{"compound": "ordered inverse spinel Zn₂SnO₄", "space_group": "P4₁22, tetragonal", "system": "Ni substituting for Sn", "method": "r2SCAN", "distance from the Ni atom to its nearest neighbour, O (charge 0) [Å]": 1.90, "displacement of the Ni atom from the lattice site (charge 0) [Å]": 0.07, "distance from the Ni atom to its nearest neighbour, O (charge -1) [Å]": 1.91, "displacement of the Ni atom from the lattice site (charge -1) [Å]": 0.05, "distance from the Ni atom to its nearest neighbour, O (charge -2) [Å]": 2.05, "displacement of the Ni atom from the lattice site (charge -2) [Å]": 0.02}
{"compound": "rhombohedral LaAlO₃", "system": "Ni substituting for Al", "method": "DD-RSH-CAM", "remark": "this charge state isn't settled", "distance from the Ni atom to its nearest neighbour, O (charge +1) [Å]": 1.88, "displacement of the Ni atom from the lattice site (charge +1) [Å]": 0.00, "distance from the Ni atom to its nearest neighbour, O (charge 0) [Å]": 1.95, "displacement of the Ni atom from the lattice site (charge 0) [Å]": 0.00, "distance from the Ni atom to its nearest neighbour, O (charge -1) [Å]": 2.01, "displacement of the Ni atom from the lattice site (charge -1) [Å]": 0.00}
{"compound": "rutile GeO2", "space_group": "P42/mnm", "system": "interstitial Ni", "method": "DD-RSH-CAM", "remark": "this charge state isn't settled", "distance from the Ni atom to its nearest neighbour, O (charge +4) [Å]": 1.74, "distance from the Ni atom to its nearest neighbour, O (charge +3) [Å]": 1.74, "distance from the Ni atom to its nearest neighbour, O (charge +2) [Å]": 1.85}